Computed values

compound & system & theory & remark & top-interface CBO shift from the stoichiometric-interface value [eV] \\
\hline
a shorted capacitor of polar (Pca21) Hf0.5Zr0.5O2 (111) between Rh(111) electrodes & 6 cation planes thick, ordered alloy, fcc Rh strained to fit the film, abrupt single-domain model, polarization counted from cubic fluorite, with 1/2 F added for each outermost cation at its top interface, polarized away from the top interface & PBEsol on r2SCAN+rVV10 geometries & not checked against measurements & 0.05 \\
ferroelectric orthorhombic (Pca2_1) Hf$_{0.5}$Zr$_{0.5}$O$_2$(111) sandwiched between short-circuited Pt(111) electrodes & 6 cation planes thick, ordered alloy, fcc Pt strained to fit the film, abrupt single-domain model, polarization counted from cubic fluorite, with 1 O removed for each outermost cation at its top interface, polarized toward the top interface & LDA on r2SCAN+rVV10 geometries & not checked against measurements; an electrode reconstructed; the film became polar in the plane at an interface; an electrode reconstructed in the reference capacitor & -1.07 \\
wurtzite Al$_{0.67}$Sc$_{0.33}$N(0001) thin-film capacitor with its top and bottom Mo(110) electrodes shorted together & 8 cation planes thick, ordered alloy with zigzag chains of the rarer cation, bcc Mo strained to fit the film, abrupt single-domain model, with 1/3 N added for each outermost cation at its top interface, polarized away from the top interface & LDA on r2SCAN+rVV10 geometries & not checked against measurements; an electrode reconstructed & 0.10 \\
shorted thin-film capacitor of wurtzite-structured Al$_{0.67}$Sc$_{0.33}$N(0001) with Ti-terminated TiN(111) as top and bottom electrodes & 8 cation planes thick, ordered alloy with zigzag chains of the rarer cation, rock-salt TiN strained to fit the film, abrupt single-domain model, with 1/3 N removed and 1/3 O added for each outermost cation at its top interface, polarized away from the top interface & PBEsol on r2SCAN+rVV10 geometries & not checked against measurements; the electrode is strained by up to 5.6%; a band edge may be pinned at the Fermi level & -0.31 \\